* InAgCu6Ni4Sn4 (space group C2/m): PET-OMat-S (machine-learned potential) elastic Debye temperature 242.4 K
* Al3Pt2Sr2 (space group C2/m): HSE06 elastic Debye temperature 288.0 K
* VTaRuTiO8 (space group Imm2): MACE-MPA-0 (machine-learned potential) elastic Debye temperature 504.5 K
* Pd2Mn2PtNi2 (space group Amm2): MACE-MPA-0 (machine-learned potential) (remark: not the ground state) elastic Debye temperature 314.8 K